DFT results

HSE06 hybrid DFT run on alpha-quartz SiO2 (space group P3221), B on Si's site next to Ga on Si's site, in its lowest form at each charge (remark: the supercell may bias an open shell's anisotropy; not checked against measurements) finished: gradient of formation energy against tensile biaxial strain, (001) plane, charge -1, p-type limit (EF at VBM) = 11 meV/%, strain derivative of the defect formation energy for uniaxial stress along [100] (tensile strain positive), charge state -1, EF at the VBM, minimum over defect orientations = -21 meV/%, strain coefficient of the formation energy (tension positive) for uniaxial loading along [100] with free lateral relaxation, most positive over orientations, charge -1, Fermi level at EV = 34 meV/%
DD-r²SCAN run on beta-gallium(III) oxide, (Be_Ga + Ge_Ga) complex, global-minimum configuration found for each charge state (remark: the supercell may bias an open shell's anisotropy; not checked against measurements) finished: gradient of formation energy against tensile biaxial strain, (001) plane, charge +1, p-type limit (EF at VBM) = 159 meV/%, strain sensitivity of the charged-state formation energy at the VBM, q = +1, uniaxial tensile stress along [100], signed per unit tensile strain = 25 meV/%
HSEsol run on cubic Y2O3 (space group Ia-3), Ca on Y's site next to F on O's site, in its lowest form at each charge (remark: the supercell may bias an open shell's anisotropy; not checked against measurements) finished: (dE_f/dε_∥)_min over orientations, (001) biaxial strain, tension positive, q = -1, EF = E_VBM = -52 meV/%, largest (most positive) strain derivative of the formation energy among defect orientations, (001) biaxial tension, charge state -1, Fermi level at the valence band maximum = -38 meV/%, strain derivative of the defect formation energy for uniaxial stress along [110] (tensile strain positive), charge state -1, EF at the VBM, minimum over defect orientations = -30 meV/%, strain coefficient of the formation energy (tension positive) for uniaxial loading along [110] with free lateral relaxation, most positive over orientations, charge -1, Fermi level at EV = -8 meV/%
HSE06 hybrid DFT run on beta-silicon nitride (space group No. 176), (Al_Si + B_Si) complex, global-minimum configuration found for each charge state (remark: the supercell may bias an open shell's anisotropy; not checked against measurements) finished: gradient of formation energy against tensile biaxial strain, (001) plane, charge -1, p-type limit (EF at VBM) = 26 meV/%, strain derivative of the defect formation energy for uniaxial stress along [100] (tensile strain positive), charge state -1, EF at the VBM, minimum over defect orientations = -10 meV/%, strain coefficient of the formation energy (tension positive) for uniaxial loading along [100] with free lateral relaxation, most positive over orientations, charge -1, Fermi level at EV = 30 meV/%
DD-r²SCAN run on monoclinic hafnia (space group No. 14), (La_Hf + Nb_Hf) complex, global-minimum configuration found for each charge state (remark: the supercell may bias an open shell's anisotropy; not checked against measurements) finished: gradient of formation energy against tensile biaxial strain, (001) plane, charge -1, p-type limit (EF at VBM) = -274 meV/%, strain sensitivity of the charged-state formation energy at the VBM, q = -1, uniaxial tensile stress along [100], signed per unit tensile strain = -121 meV/%
HSE06 hybrid DFT run on sinoite (disilicon dinitride oxide), v_Si, global-minimum configuration found for each charge state (remark: a doubtful state; the supercell may bias an open shell's anisotropy; not checked against measurements) finished: gradient of formation energy against tensile biaxial strain, (001) plane, charge +1, p-type limit (EF at VBM) = 366 meV/%, strain sensitivity of the charged-state formation energy at the VBM, q = +1, uniaxial tensile stress along [100], signed per unit tensile strain = 32 meV/%
DD-r²SCAN run on θ-aluminum oxide (space group No. 12), (Ga_Al + v_O) complex, global-minimum configuration found for each charge state (remark: the supercell may bias an open shell's anisotropy; not checked against measurements) finished: gradient of formation energy against tensile biaxial strain, (001) plane, charge -1, p-type limit (EF at VBM) = 6 meV/%, strain sensitivity of the charged-state formation energy at the VBM, q = -1, uniaxial tensile stress along [100], signed per unit tensile strain = -25 meV/%